Calculations on the (001) surface of CrSbS3 (Pnma) (6.3 Å slab) with mBEEF (remark: doubtful: it includes the strain energy of another functional's geometry) yield a surface energy of 0.07 J/m².